Simulation summary

When orthorhombic Sb2Te3 (Pnma) (under biaxial strain of +3% in the (100) plane, other dimensions fixed) is calculated with LDA (remark: doubtful), the electron effective mass m* is 0.22 mₑ.
We ran r2SCAN on tetragonal SrLaScO4 (I4mm) and found that its mean atomic volume is 15 Å3/atom.
We ran GW (G0W0 from PBE) on anatase-type SnO2 (uniaxially strained by -3% along [110], zero transverse strain) and found that its computed VBM–CBM gap is 3.5 eV. In the lab, unstrained SnO2 (phase not stated) shows a band gap of 3.6 eV (bulk, approximate).
We ran PBEsol on tetragonal YNi2B2C (I4/mmm) (uniaxially strained by -3% along [001], zero transverse strain) and found that its N(E) within ~0.2 eV of EF is 0.409 states/eV per atom and its strain-induced change in total energy is 8.637 meV per atom.
When orthorhombic PtNi3 (Cmmm) is calculated with PW91, the net magnetic moment μ is 0.6 μB/atom. As measured, Ni0.75Pt0.25 (alloy) has a saturation moment per atom of 0.44 μB.
We ran r2SCAN+rVV10 on rock-salt CdS (Fm-3m) (started as rocksalt) (remark: doubtful: it includes the strain energy of another functional's geometry) and found that its formation enthalpy is -0.8 eV atom⁻¹. As measured, CdS (P63mc) has a formation enthalpy of -144 kJ/mol (298 K).
When monoclinic Nb2O5 (Cm) is calculated with PBE, the electron effective mass m* is 2.50 mₑ. In experiments on Nb2O5 (phase not stated), the electron mass is 3 m_e (density-of-states).
When Pb2ScTaO6 (Amm2) is calculated with PBE, the mean atomic volume is 14 Å3/atom.
When orthorhombic ordered SnS0.25Se0.375Te0.375 (Pmm2) (under biaxial strain of -1% in the (010) plane) is calculated with PBE, the strain-induced change in total energy is 1.281 meV per atom and the ⟨σ∥⟩ (tension positive) is -0.684 GPa.
We ran PBE on SnSi7 (P-43m) (+1% biaxial strain in the (001) plane, other dimensions held) (remark: without LO-TO splitting) and found that its highest phonon wavenumber at q = 0 (without LO–TO splitting) is 461 cm-1.
When trigonal ordered SnS0.5Se0.5Te (P3m1) is calculated with rev-vdW-DF2, the D_calc is 5.988 g cm⁻³, the average nearest-neighbor distance is 2.890 Å, the unit-cell parameter a is 3.958 Å, the cell parameter along the c axis is 12.34 Å and the mean Sn-site bond distance (CN = 6) is 2.981 Å.
When monoclinic Si2GeN4 (P21/m) is calculated with HSE03, the computed VBM–CBM gap is 5.0 eV.
We ran HSE06@PBE on cubic ordered Mg0.5Cd0.5Al2O4 (F-43m) and found that its computed VBM–CBM gap is 5.1 eV.
When orthorhombic ordered SnPbSe1.5Te0.5 (Pmmm) is calculated with LDA (remark: doubtful: it includes the strain energy of another functional's geometry), the formation enthalpy is -0.4 eV atom⁻¹.
We ran PBE on zinc-blende GaAs (F-43m) (+0.8% uniaxial strain along [110]) and found that its D_calc is 5.039 g cm⁻³, its average nearest-neighbor distance is 2.489 Å, its shortest As–neighbor distance in the first coordination shell is 2.489 Å, its maximum distance from As to its first-shell neighbors is 2.496 Å and its mean ε_trans is -0.172 %. Experimentally, unstrained GaAs (F-43m) has a density of 5.3169 g/cm³ (single crystal, 298 K).
We ran PBEsol on tetragonal BaSr2Ti3O9 (P4/mmm) and found that its electron effective mass m* is 0.55 mₑ.
We ran LDA on tetragonal Mg4AlNbO8 (I-4) (remark: doubtful: it includes the strain energy of another functional's geometry) and found that its formation enthalpy is -3.0 eV atom⁻¹.
We ran PBEsol on rhombohedral ScGaO3 (R3c) and found that its mean atomic volume is 11 Å3/atom.
We ran PET-OMat-S (machine-learned potential) on WMo2 (P-3m1) (-1.5% uniaxial strain along [0001]) and found that its strain-induced change in total energy is 3.391 meV per atom and its stress along the uniaxial loading direction (positive for tension) is -4.669 GPa.
We ran PBEsol on Sc4In3GaN8 (Pm) (remark: doubtful) and found that its electron effective mass m* is 0.24 mₑ.
When hexagonal InGaO3 (under 1.5 GPa) is calculated with HSE06@PBE, the computed VBM–CBM gap is 3.2 eV. In the lab, InGaO3 (β-Ga2O3 type, C2/m) at ambient pressure shows a band gap of 3.3 eV (approximate).
We ran PBE on orthorhombic RuNbO4 (Cmmm) (shear strain of +6.75% between the [100] and [001] directions) and found that its net magnetic moment μ is 0.2 μB/atom.
When monoclinic ordered Zr0.25Ti0.75O2 (P2/m) (under biaxial strain of -1.5% in the (100) plane) is calculated with GFN1-xTB (tight binding), the computed VBM–CBM gap is 1.6 eV.
When orthorhombic CaFe2O4 (Cmcm) (under uniaxial strain of -2% in the [001] direction) is calculated with PBEsol, the net magnetic moment μ is 1.0 μB/atom.